First-principles data

- Mg2CdY3Cu3 (Amm2, no. 38): DFT (PBEsol) volume 20.4 Å³ per atom
- CoNiCu3 (Imm2, no. 44), 10 GPa: PBEsol+DMFT largest lasting moment of a d shell in the paramagnet 1.038 μB, largest instantaneous moment of a d shell 1.602 μB, mass enhancement of the quasiparticles 2.612
- Fe2Mn2Pd3 (R3m): HSE06 hybrid DFT (remark: not the ground state) net moment 2.18 μB per atom
- Ag4ZrTe4 (I-42m, no. 121): PET-OMat-S (machine-learned potential) lowest optical phonon at the zone centre (negative if imaginary) 36.25 cm⁻¹
- Ni2CuSn (Amm2, no. 38): r2SCAN meta-GGA calculated band gap 0.00 eV
- Mg8SeTe7 (Fmm2, no. 42), under biaxial strain of -1.5% in the (100) plane: r2SCAN+D3(BJ) mean electron mass 0.25 electron masses
- MnGeTe4 (C2/m): rVV10 (remark: without LO-TO splitting) top optical phonon 212 cm⁻¹
- TaMnPd6 (P-6m2): r2SCAN meta-GGA density of states within about 0.2 eV of the Fermi level 0.282 states/eV per atom, spin polarisation near the Fermi level 3.51 %, largest spin moment on one atom 4.308 μB